Simulation summary

Q: What does PBE0-D3(BJ) on r2SCAN+rVV10 geometries give for the reaction Ge-O + HBr → Ge-Br + H-O of one molecule with one Ge-O bond in GeO2 (amorphous) (at one 1.74 Å bond picked for a low transition state, with the attacked Ge bonded to 4 O, and the leaving O to 2 Ge at an angle of 131° to the bond) (remark: a learned potential made the glass; the attacked bond doesn't fully break)?
A: The calculated gap of the cell at Γ (in the product) is 3.98 eV.

Q: What does PBE0-D3(BJ) on r2SCAN+rVV10 geometries give for the reaction Zr-O + HBr → Zr-Br + H-O of one molecule with one Zr-O bond in amorphous Zr2Al2O7 (at one 2.15 Å bond picked for a low transition state, with the attacked Zr bonded to 7 O, and the leaving O to 2 Al and 1 Zr at angles of 103° and 129° to the bond) (remark: a learned potential made the glass)?
A: The calculated gap of the cell at Γ (before the molecule comes) is 5.81 eV.

Q: What does PBE0-D3(BJ) on r2SCAN+rVV10 geometries give for the reaction Nb-O + CH3OH → Nb-OCH3 + H-O of one molecule with one Nb-O bond in amorphous Nb2O5 (at one 1.83 Å bond picked as typical, with the attacked Nb bonded to 5 O, and the leaving O to 2 Nb at an angle of 136° to the bond) (remark: a learned potential made the glass)?
A: The calculated gap of the cell at Γ (before the molecule comes) is 5.09 eV and the calculated gap of the cell at Γ (with the molecule beside it, before it reacts) is 4.99 eV.

Q: What does PBE0-D3(BJ) on r2SCAN+rVV10 geometries give for the reaction Si-Si + HBr → Si-Br + H-Si of one molecule with one Si-Si bond in a-SiOₓ (x = 1.75, Si40O70 model) (at one 2.37 Å bond picked for a low transition state, with the attacked Si bonded to 3 O and 1 Si, and the leaving Si to 3 O and 1 Si at angles of 107°, 110° and 112° to the bond) (remark: the glass is a bond-switching model)?
A: The calculated gap of the cell at Γ (before the molecule comes) is 6.54 eV, the calculated gap of the cell at Γ (with the molecule beside it, before it reacts) is 6.55 eV, the calculated gap of the cell at Γ (at the transition state) is 5.95 eV and the calculated gap of the cell at Γ (in the product) is 6.72 eV.

Task: estimate the PBE0-D3(BJ) on r2SCAN+rVV10 geometries result for the reaction Y-O + NH3 → Y-NH2 + H-O of one molecule with one Y-O bond in Y2O3 (amorphous) (at one 2.12 Å bond picked for a low transition state, with the attacked Y bonded to 5 O, and the leaving O to 4 Y at angles of 96°, 98° and 160° to the bond) (remark: a learned potential made the glass).
Answer: calculated gap of the cell at Γ (before the molecule comes) 5.94 eV and calculated gap of the cell at Γ (with the molecule beside it, before it reacts) 5.97 eV

Q: What does PBE0-D3(BJ) on r2SCAN+rVV10 geometries give for the reaction In-O + HCl → In-Cl + H-O of one molecule with one In-O bond in amorphous InGaZnO4 (at one 2.12 Å bond picked for a low transition state, with the attacked In bonded to 6 O, and the leaving O to 1 Zn and 2 In at angles of 116° and 138° to the bond) (remark: a learned potential made the glass; the molecule falls apart with no barrier)?
A: The calculated gap of the cell at Γ (in the product) is 3.37 eV.